Computed values

formula, symmetry, system, method, remark, result
InTl5Y2, "I4/mmm, tetragonal", -, DFT-PBE, doubtful, density of states N(E) averaged over approximately EF ± 0.2 eV 0.490 states/eV per atom
RbBiO3, Pm-3m, -1.6% uniaxial strain along [110], DFT-PBE, -, "density of states N(E) averaged over approximately EF ± 0.2 eV 0.539 states/eV per atom; strain energy Es 1.835 meV atom⁻¹; uniaxial stress (+ tensile, − compressive) -2.245 GPa"